## CdZnSnGeO6 (R3), +3.6% shear strain between [0001] and [1-100]
SevenNet-l3i5 (machine-learned potential) results
energy relative to the unstrained structure: 1.003 meV/atom
τ: 0.751 GPa

## BaSrTi2O6 (P4/mmm), +3.6% biaxial strain in the (110) plane, other dimensions held
PET-OMat-S (machine-learned potential) results
energy relative to the unstrained structure: 35.37 meV/atom
average in-plane stress (tensile positive): 11.28 GPa

## Ga2InAs3 (#156), (10-10) plane strained biaxially by +0.8%
vdW-DF-C09 results
energy relative to the unstrained structure: 1.251 meV/atom
average in-plane stress (tensile positive): 0.932 GPa

## ZrS2, sheet, +1% uniaxial strain along the shortest lattice vector
PET-MAD-S 1.6+D3(BJ) (machine-learned potential) results
energy relative to the unstrained structure: 0.875 meV/atom
uniaxial stress as force per unit width (positive for tension): 0.721 N/m

## Sn2SSe (#25), +0.75% strain applied along the [001] axis
GGA-PBE results
energy relative to the unstrained structure: 0.142 meV/atom
uniaxial stress (tension positive): 0.239 GPa

## Sn3TiHfS5Se5 (#156), (0001) plane strained biaxially by -0.75%
PBE+D3(BJ) results
energy relative to the unstrained structure: 1.233 meV/atom
average in-plane stress (tensile positive): -1.092 GPa

## Ti2ZrGeO8 (#8), shear strain of +3% between the [100] and [010] directions
PET-OMat-S (machine-learned potential) results
energy relative to the unstrained structure: 1.041 meV/atom
τ: 0.956 GPa

## hexagonal Sb2Te, (0001) plane strained biaxially by -1%
PBE+D3(BJ) results
energy relative to the unstrained structure: 1.585 meV/atom
average in-plane stress (tensile positive): -0.754 GPa